Calculated properties

Compound; Space group; Case; Functional; q_Bader(W) [e]; Magnetic moment on the W atom [Bohr magnetons]; Relaxation volume [Å3]; d_min(W-Si) [Å]; d_min(W-Ti) [Å]
TiSi2; Cmcm; tungsten interstitial defect; r²SCAN; -1.18; 0; 34.4; 2.28; 2.66